DFT results

With DFT-r2SCAN, we obtain for Ce$_{3}$EuErN$_{5}$ (#2) (remark: 4f moments left out; the magnetic order is undecided) a largest atomic moment of 6.49 μB, a magnetisation of 0.00 T, a size of the spin polarisation at Fermi level of 0.00 % and a lead of parallel spins over the best other order of -4 meV per magnetic atom.
Calculations on ZnCO3·5H2O (P21/c) with DFT-HSE06 yield a computed band gap of 6.31 eV.